With PBEsol+DMFT, we obtain for a (001) surface slab of Fe₃Pt₂ (~9 Å slab cut parallel to {100} of the cubic parent structure, with Ru occupying the outermost Fe sites) a computed band gap of 0.0 eV. Calculations on the (101̄0) face of Y₃Se₂ (R3̄c) (slab thickness = 7.9 Å) with HSEsol yield a computed band gap of 0.0 eV. With DFT-HSE06, we obtain for the (001) surface of V6Mo2Mn (C2/m) (6.3 Å film) a computed band gap of 0.0 eV. With rev-vdW-DF2, we obtain for the (112̄0) face of LaPt₄CuGa₂ (R3̄m) (slab thickness = 6.4 Å) a computed band gap of 0.0 eV. With DD-RSH-CAM, we obtain for RbNa₂SbO₄ (I222) a computed band gap of 6.7 eV. With HISS, we obtain for CaMgTi₄O₈ (Amm2) (remark: doubtful) a computed band gap of 1.5 eV. With HISS, we obtain for the (110) face of Pt₄Au (I4/m) (slab thickness = 13.3 Å) a computed band gap of 0.0 eV. With rev-vdW-DF2, we obtain for ZrSnS₂Se₂ (Cm) a computed band gap of 0.0 eV.